DFT results

Compound	Space group	Theory	Result
C9H12N4O4S	No. 2	r²SCAN+rVV10	electric field gradient (EFG) Vzz at sulfur nuclei 20.2 ×10²¹ V/m²; S quadrupolar asymmetry parameter ηQ 0.78; absolute value of the nuclear quadrupole coupling constant of sulfur 33.8 MHz; maximum sulfur nuclear quadrupole resonance (NQR) frequency 18.6 MHz
CaRh6SiP3	No. 187	r²SCAN	electric field gradient (EFG) Vzz at calcium nuclei -1.07 ×10²¹ V/m²; Ca quadrupolar asymmetry parameter ηQ 0.00; absolute value of the nuclear quadrupole coupling constant of calcium 1.05 MHz; maximum calcium nuclear quadrupole resonance (NQR) frequency 0.226 MHz; electric field gradient (EFG) Vzz at silicon nuclei -0.22 ×10²¹ V/m²; Si quadrupolar asymmetry parameter ηQ 0.00
K2TlSbI6	No. 146	r²SCAN+rVV10	electric field gradient (EFG) Vzz at thallium nuclei 2.52 ×10²¹ V/m²; Tl quadrupolar asymmetry parameter ηQ 0.00; electric field gradient (EFG) Vzz at antimony nuclei 0.112 ×10²¹ V/m²; Sb quadrupolar asymmetry parameter ηQ 0.00; absolute value of the nuclear quadrupole coupling constant of antimony 1.47 MHz; maximum antimony nuclear quadrupole resonance (NQR) frequency 0.441 MHz
Ca2MnWO6	R3	r²SCAN+U	electric field gradient (EFG) Vzz at manganese nuclei 1.96 ×10²¹ V/m²; Mn quadrupolar asymmetry parameter ηQ 0.00; absolute value of the nuclear quadrupole coupling constant of manganese 15.6 MHz; maximum manganese nuclear quadrupole resonance (NQR) frequency 4.69 MHz; electric field gradient (EFG) Vzz at tungsten nuclei 5.02 ×10²¹ V/m²; W quadrupolar asymmetry parameter ηQ 0.01
La2Pt4Zn3Ga	No. 115	r²SCAN	electric field gradient (EFG) Vzz at lanthanum nuclei 2.28 ×10²¹ V/m²; La quadrupolar asymmetry parameter ηQ 0.94; absolute value of the nuclear quadrupole coupling constant of lanthanum 11.4 MHz; maximum lanthanum nuclear quadrupole resonance (NQR) frequency 2.20 MHz; electric field gradient (EFG) Vzz at gallium nuclei -2.22 ×10²¹ V/m²; Ga quadrupolar asymmetry parameter ηQ 0.00
Rb3NaPa3Se8	No. 166	r²SCAN+rVV10	electric field gradient (EFG) Vzz at rubidium nuclei -4.05 ×10²¹ V/m²; Rb quadrupolar asymmetry parameter ηQ 0.89; absolute value of the nuclear quadrupole coupling constant of rubidium 13.1 MHz; maximum rubidium nuclear quadrupole resonance (NQR) frequency 7.35 MHz; electric field gradient (EFG) Vzz at sodium nuclei 0.30 ×10²¹ V/m²; Na quadrupolar asymmetry parameter ηQ 0.00
Cu2MnHfS4	No. 121	r²SCAN	electric field gradient (EFG) Vzz at sulfur nuclei -2.10 ×10²¹ V/m²; S quadrupolar asymmetry parameter ηQ 0.45; absolute value of the nuclear quadrupole coupling constant of sulfur 3.52 MHz; maximum sulfur nuclear quadrupole resonance (NQR) frequency 1.82 MHz
Ag4Br3Cl2	No. 15	r²SCAN+rVV10	electric field gradient (EFG) Vzz at chlorine nuclei 10.1 ×10²¹ V/m²; Cl quadrupolar asymmetry parameter ηQ 0.81; absolute value of the nuclear quadrupole coupling constant of chlorine 19.9 MHz; maximum chlorine nuclear quadrupole resonance (NQR) frequency 11.0 MHz
Sc2Ti2O5Se2	No. 139	r²SCAN	electric field gradient (EFG) Vzz at scandium nuclei 2.60 ×10²¹ V/m²; Sc quadrupolar asymmetry parameter ηQ 0.00; absolute value of the nuclear quadrupole coupling constant of scandium 13.8 MHz; maximum scandium nuclear quadrupole resonance (NQR) frequency 2.96 MHz; electric field gradient (EFG) Vzz at titanium nuclei 3.12 ×10²¹ V/m²; Ti quadrupolar asymmetry parameter ηQ 0.00
Sc5ZrZn6	No. 65	r²SCAN	electric field gradient (EFG) Vzz at zirconium nuclei 1.37 ×10²¹ V/m²; Zr quadrupolar asymmetry parameter ηQ 0.61; absolute value of the nuclear quadrupole coupling constant of zirconium 5.84 MHz; maximum zirconium nuclear quadrupole resonance (NQR) frequency 1.65 MHz
FeNi6Pd2	No. 12	r²SCAN	electric field gradient (EFG) Vzz at iron nuclei 0.68 ×10²¹ V/m²; Fe quadrupolar asymmetry parameter ηQ 0.87; electric field gradient (EFG) Vzz at palladium nuclei -0.97 ×10²¹ V/m²; Pd quadrupolar asymmetry parameter ηQ 0.79; absolute value of the nuclear quadrupole coupling constant of palladium 15.5 MHz; maximum palladium nuclear quadrupole resonance (NQR) frequency 4.25 MHz
Sr3Pd2Ag3	No. 63	r²SCAN	electric field gradient (EFG) Vzz at palladium nuclei 4.00 ×10²¹ V/m²; Pd quadrupolar asymmetry parameter ηQ 0.48; absolute value of the nuclear quadrupole coupling constant of palladium 63.9 MHz; maximum palladium nuclear quadrupole resonance (NQR) frequency 18.4 MHz
TmTaO4 (thulium tantalate)	No. 13	r²SCAN	electric field gradient (EFG) Vzz at tantalum nuclei -30.6 ×10²¹ V/m²; Ta quadrupolar asymmetry parameter ηQ 0.18; absolute value of the nuclear quadrupole coupling constant of tantalum 2345 MHz; maximum tantalum nuclear quadrupole resonance (NQR) frequency 501 MHz
AgCrTeO6	Cc	r²SCAN	electric field gradient (EFG) Vzz at silver nuclei -10.5 ×10²¹ V/m²; Ag quadrupolar asymmetry parameter ηQ 0.33; electric field gradient (EFG) Vzz at chromium nuclei -5.36 ×10²¹ V/m²; Cr quadrupolar asymmetry parameter ηQ 0.31; absolute value of the nuclear quadrupole coupling constant of chromium 19.4 MHz; maximum chromium nuclear quadrupole resonance (NQR) frequency 9.87 MHz
CsCdHfF7	Cmcm	r²SCAN	electric field gradient (EFG) Vzz at cesium nuclei -8.38 ×10²¹ V/m²; Cs quadrupolar asymmetry parameter ηQ 0.79; absolute value of the nuclear quadrupole coupling constant of cesium 0.695 MHz; maximum cesium nuclear quadrupole resonance (NQR) frequency 0.139 MHz; electric field gradient (EFG) Vzz at cadmium nuclei -6.58 ×10²¹ V/m²; Cd quadrupolar asymmetry parameter ηQ 0.50
Au3Sb2F18	No. 14	r²SCAN+rVV10	electric field gradient (EFG) Vzz at antimony nuclei 13.3 ×10²¹ V/m²; Sb quadrupolar asymmetry parameter ηQ 0.20; absolute value of the nuclear quadrupole coupling constant of antimony 175 MHz; maximum antimony nuclear quadrupole resonance (NQR) frequency 52.2 MHz